Computed values

NbAsSe5 (P2_1/m), 2D sheet, 2L / rev-vdW-DF2 / E_vac − E_F: 4.89 eV
(001)-oriented Fe2Mn surface (Fmmm), 11.9 Å thick film / DFT (PBEsol) / E_vac − E_F: 5.01 eV
(100)-oriented Mo8Ta surface (I4/mmm), 9.4 Å thick film / HSE06 hybrid DFT / E_vac − E_F: 3.83 eV
(10-10)-oriented Sn3Mg6Ba2 surface (P-62m), 7.6 Å thick film / r2SCAN meta-GGA / E_vac − E_F: 3.10 eV
Ni2AuInSb (P3m1), (11-20) surface, 8.5 Å film / r²SCAN+rVV10 / E_vac − E_F: 4.67 eV
Fe5CoNi4, (110) film, about 8 Å thick ({310} on the underlying tetragonal axes), with Mn for the outermost Fe / v2-sregTM / E_vac − E_F: 4.14 eV
V4Al3 (I4/mmm), (100) surface, 4.7 Å film / HSE06 hybrid DFT / E_vac − E_F: 3.54 eV
(110)-oriented Cu5Ag surface (P4/mmm), 7.5 Å thick film / HISS / E_vac − E_F: 4.29 eV
CaRuSn, (100) film, about 9 Å thick (on the ordered crystal's own axes), with Sr for the outermost Ca / DFT (PBEsol) / E_vac − E_F: 3.29 eV
Ni3Ge, slab cut parallel to the (100) plane, ~9 Å thick / DFT-LDA / E_vac − E_F: 4.83 eV
(11-20)-oriented Y3Sb2S surface (P-3m1), 12.5 Å thick film / DFT-LDA / E_vac − E_F: 3.83 eV
(101)-oriented Al4Cr2Zr surface (I4/mmm), 7.9 Å thick film / r2SCAN meta-GGA / E_vac − E_F: 4.58 eV
Mo4W4Ta, slab cut parallel to the (100) plane, approximately 10 Å thick, indexed in the unit cell of the ordered structure / BEEF-vdW / E_vac − E_F: 4.34 eV
(110)-oriented Pd2TiSc surface (P4/mmm), 4.5 Å thick film / SOGGA / E_vac − E_F: 3.68 eV
(110)-oriented Ni2Pt5Co2Fe surface (P4/mmm), 7.6 Å thick film / r2SCAN meta-GGA / E_vac − E_F: 5.04 eV
(11-20)-oriented InAg3Mg2 surface (P-3m1), 4.7 Å thick film / r2SCAN meta-GGA / E_vac − E_F: 4.02 eV